Calculated properties

optB88-vdW gives cubic YScCuAg (F-43m) (keeping the YScAuAg lattice) a theoretical band gap of 0.0 eV.

CHGNet 0.3.0 (machine-learned potential) predicts that orthorhombic InGaPSb (Pmm2) ([100] axis strained uniaxially by +3%) (remark: doubtful: it relaxed to a cell whose proportions differ from the given one's by over 8%) has a volume of 28 Å³ per atom.

DFT-LDA gives trigonal Hf4TiS6Se4 (P3m1) ([1-100] axis strained uniaxially by -0.5%) (remark: doubtful: the gap is so narrow that the bands may be crossed or inverted) a theoretical smallest direct gap of 0.163 eV.

SCAN+rVV10 gives monoclinic Cs3KRb2Au3Cl3 (Cm) a mean electron effective mass of 0.45 electron masses.

DFT (r2SCAN) predicts that SrYRu2Si2 (P4mm) has a density of 5.600 g/cm³, a mean distance to the nearest neighbour of 2.632 Å, a lattice constant a of 4.227 Å, a lattice constant c of 7.217 Å and a mean distance from the Sr site to its 10 nearest neighbours of 3.333 Å.

DFT (PBEsol) predicts that cubic Mg2SiS4 (Fd-3m) (remark: doubtful) has a static dielectric constant of 12.

DFT-LDA predicts that tetragonal nickel monogermanide (P4/nmm) ((110) biaxial strain, ε = -4.5%) has a density of states within about 0.2 eV of the Fermi level of 0.361 states/eV per atom and a mean Fermi velocity of 5.176 10⁵ m/s.

DFT (r2SCAN) predicts that monoclinic Ta2WO8 (Cm) ((001) biaxial strain, ε = +0.75%) has a volume of 14 Å³ per atom.